Calculated properties

| crystal | symmetry | case | method | remark | result |
|---|---|---|---|---|---|
| Sc7Al3 | Cmmm | - | DFT-r2SCAN | - | modulus of rigidity (G) 45 GPa; elastic modulus 110 GPa |
| perovskite HoVO3 | - | - | r2SCAN+U | without scattering by spins | κ_L along a at 300 K (BTE, r2SCAN+U) 7.20 W/(m·K); b-axis lattice thermal conductivity κ_l at T = 300 K from Boltzmann transport theory at the r²SCAN+U level 6.19 W/(m·K); lattice thermal conductivity along the c axis at 300 K (BTE, r2SCAN+U) 6.37 W/(m·K); largest principal value of the r2SCAN+U BTE lattice thermal conductivity tensor at 300 K 7.20 W/(m·K); κ_l,avg (300 K, isotopically pure, BTE, r²SCAN+U) 6.60 W/(m·K) |
| Na2MnSiO4 (sodium manganese silicate) | Pc | - | r2SCAN, with HSE06's ε∞ | - | ε_s 5.7 |
| Li2AgPS4 | Pmn21 | - | DFT-r2SCAN | - | compression modulus 40 GPa |
| La3GaO | Pm-3m | (310) face | r2SCAN+rVV10 | - | work function φ 2.85 eV |
| CuTaO3 | R-3c | - | r2SCANh | without LO-TO splitting | top zone-centre optical mode 879 cm⁻¹ |
| Li5MoO5 | C2/m | (11-2) face | DFT-r2SCAN | may be polar | surface formation energy 0.76 J m⁻² |
| Ni2FeSbO6 | R3 | (10-17) face | r2SCAN+U | may be polar | surface formation energy 1.50 J m⁻² |
| NdCu2Si2 | I4/mmm | - | DFT-r2SCAN | 4f moments left out | net magnetization 0.00 μB per atom |
| TaCr2 | Fd-3m | - | derived from Eliashberg theory (on r2SCAN's linear response, with PBEsol's spin-orbit correction) | - | pair-breaking current density in the absence of defects 75.5 MA/cm² |
| Cu3Au7 | P4/mmm | - | Meep, on r2SCAN | - | polarization contrast ratio of the wire grid at a wavelength of 193 nm 17.6 dB; transmittance of the wire-grid polarizer at 193 nm 26 % |
| ordered CuGa0.5Al0.5Se2 | I-4 | - | phonons at Γ and the response to a field (r2SCAN+rVV10) | - | static dielectric constant ε_s (AMSET input) 10.1; effective polar phonon frequency in energy units 34 meV |
| Cu4GeO4 | P4_2/n | - | r2SCAN's bands fitted to HSE06's (with spin-orbit coupling) | - | HSE06+SOC band gap of the bands used 1.73 eV |
| CuNbTe2 | P2_1/m | - | r2SCAN+rVV10 | - | ω_p (E ∥ a) 1.92 eV; b-axis plasma energy ħω_p 2.02 eV; c-axis plasma frequency 1.80 eV; highest Drude plasma frequency along any direction 2.46 eV |
| Bi2SnSe4 | R-3m | - | rev-vdW-DF2 | - | formation energy from the elements -0.41 eV atom⁻¹ |
| MgHgTe2 | R3m | - | r2SCAN+rVV10 | - | calculated Kane energy parameter of the lowest vertical band-to-band transition 7.72 eV |
| Sc5Sn4 | Cmce | - | phonons alone in r2SCAN, at 300 K | - | electron MFP at 300 K from r²SCAN 7.6 nm |
| Fe2Ir | I4/mmm | (103) face | DFT-r2SCAN | - | work function φ 4.98 eV |
| YHf2N3 | P-3m1 | - | DFT-PBEsol | - | phonon-limited resistivity along the most conductive direction at 300 K 12.54 μΩ-cm; resistivity anisotropy ρ_max/ρ_min 1.01; ρ_ph(77 K) from Ziman's resistivity formula 1.22 μΩ-cm; temperature coefficient of resistivity (TCR) due to electron-phonon scattering at 300 K 0.444 % per K; Drude scattering time τ at 300 K 8.2 fs; unscreened plasma energy ħω_p calculated with the PBEsol functional 6.88 eV |
| Ba3BiO | Pm-3m | - | the Boltzmann equation for a metal (on r2SCAN's electron-phonon coupling, with PBEsol's spin-orbit correction) | - | r2SCAN electron mean free path at 300 K, including any spin-orbit correction 5.2 nm; phonon-limited electrical resistivity at 300 K 45.11 μΩ-cm; r2SCAN square-wire resistivity ρ (w = 8 nm, T = 300 K, any SOC correction included) 67.4 μΩ-cm; Drude relaxation time at 300 K (r2SCAN, with any spin-orbit correction) 9.8 fs; ratio of worst-direction to best-direction resistivity in r2SCAN, after any SOC correction 1.00; phonon-limited resistivity at 300 K along the most conductive direction (r2SCAN, with any spin-orbit correction) 45.11 μΩ-cm |
| YIrGe2 | Immm | - | Meep, on r2SCAN | - | dense L/S contrast of the mask 94.5 %; best focus (BF) difference between two pitches on the photomask 6.3 nm |
| IrCuAl2 | Cmme | - | DFT-r2SCAN | - | formation energy from the elements -0.72 eV atom⁻¹ |
| Zr12Tl3Sn | Pmmm | (114) face | DFT-r2SCAN | - | surface formation energy 1.60 J m⁻² |
| Ti5Al2C2N | R-3m | - | DFT-r2SCAN | - | formation energy from the elements -1.04 eV atom⁻¹ |
| ordered AgGaTe0.5S1.5 | C2 | - | strained cells' levels (r2SCAN, without spin-orbit coupling) | - | CBM deformation potential E_def 5.6 eV |
| ZnIn2SnO6 | Ibca | - | r2SCANh | - | formation energy from the elements -1.79 eV atom⁻¹ |
| Zr3WN6 | Cmc2_1 | - | DFT-r2SCAN | - | calculated lowest direct bandgap 2.28 eV |
| SrYScO4 | Pnma | - | DFT-HSE06 | - | calculated lowest direct bandgap 5.16 eV; calculated band gap with SOC 5.15 eV |
| TaV2C2 | R-3m | - | DFT-r2SCAN | - | degree of cancellation of the positive thermal expansivity contribution by negative-γ phonon modes at T = 300 K (r2SCAN meta-GGA) 0.00 %; fully quasi-harmonic mean linear thermal expansivity at T = 300 K computed with r2SCAN 5.4 ×10⁻⁶ K⁻¹ |
| SrSn3S4 | Pm | - | DFT-HSE06 | - | net magnetization 0.00 μB per atom |
| ordered HgTe0.75S0.25 | P-4m2 | - | DFT-HSE06 | - | net magnetization 0.00 μB per atom |
| SiSe (silicon monoselenide) | Pmna | - | DFT-HSE06 | - | calculated lowest direct bandgap 1.13 eV |